[r2SCAN meta-GGA] Ge_3≡Ge• with added OH near the interface of Al₂O₃ on Ge(001), 0.3 Å into the Ge from interface 1, the upper (001) face of Ge against Al2O3 (remark: one site in one model; includes a wider rearrangement of the stack; the site was built around H, so may be tight; a lower structure may be missing; the passivant also bonds to other atoms; not checked against measurements): passivation reaction energy (negative if exothermic) exchanging atoms with O₂ molecules and H₂ molecules at a Fermi level at mid-gap of Ge = -2.49 eV, energy change on passivation by H₂O, giving off 1/2 H₂, with the Fermi level at the centre of the germanium band gap (negative if energy is released) = -0.01 eV
[HSE06 hybrid DFT] OH-decorated N vacancy near the interface of Si₃N₄ on an Si(001) substrate, 0.1 Å into the Si from interface 1 (remark: one site in one model; the passivant doesn't stay bonded at the defect; not checked against measurements): passivation reaction energy (negative if exothermic) exchanging atoms with O₂ molecules and H₂ molecules at a Fermi level at mid-gap of Si = -6.30 eV, energy change on passivation by H₂O, giving off 1/2 H₂, with the Fermi level at the centre of the silicon band gap (negative if energy is released) = -3.68 eV
[HISS] Si dangling bond (backed by one Ge, one O and one Si) with added OH near the interface of SiO2 on Si0.5Ge0.5(001) strained to Si, 0.7 Å into the Si0.5Ge0.5 from interface 2 (remark: one site in one model; the site was built around H, so may be tight; a lower structure may be missing; not checked against measurements): ΔE_pass vs. O₂ and H₂ molecules, Fermi level at the Si₀.₅Ge₀.₅ midgap (exothermic < 0) = -4.21 eV, ΔE_pass for H₂O → 1/2 H₂ passivation (exothermic < 0), E_F at midgap of Si₀.₅Ge₀.₅ = -1.45 eV
[HSE06 hybrid DFT] regular Si-Si bond with added OH near the interface of SiO2 on Si0.75Ge0.25(001) strained to Si, 1.6 Å into the Si0.75Ge0.25 from interface 1 (remark: one site in one model; a lower structure may be missing; not checked against measurements): ΔE_pass vs. O₂ and H₂ molecules, Fermi level at the Si₀.₇₅Ge₀.₂₅ midgap (exothermic < 0) = -2.66 eV, ΔE_pass for H₂O → 1/2 H₂ passivation (exothermic < 0), E_F at midgap of Si₀.₇₅Ge₀.₂₅ = -0.05 eV